DFT results

r2SCAN gives Al2Ga3As3Sb2 (Cm) a theoretical minimum direct band gap of 1.098 eV.
PBEsol gives a (100) slab of silver thallium telluride AgTl3Te2 (P2_1/c) (9.9 Å thick layer) a theoretical minimum direct band gap of 0.941 eV.
TASK predicts that Sr3BaSb2O(100) (I4mm) (5.0 Å thick layer) (remark: doubtful) has a theoretical minimum direct band gap of 1.505 eV.
r2SCAN gives CaH2F4(010) (Fddd) (5.0 Å thick layer) a theoretical minimum direct band gap of 8.177 eV.
TASK predicts that a (001) surface slab of ordered Cd0.5Hg0.5Te (thickness: approx. 12 Å, indexing: ordered cell, substitution: S for outermost Te) has a theoretical minimum direct band gap of 1.123 eV.
PBEsol predicts that a (001) slab of gallium niobate (GaNbO4) (P2/c) (9.9 Å thick layer) has a theoretical minimum direct band gap of 2.584 eV.
PBEsol gives Sr2TeBr2(11-20) (P-3m1) (9.5 Å thick layer) a theoretical minimum direct band gap of 2.498 eV.
HLE16 predicts that a (110) slab of cesium strontium tin sulfide Cs2SrSn2S4 (C2/m) (7.9 Å thick layer) has a theoretical minimum direct band gap of 1.947 eV.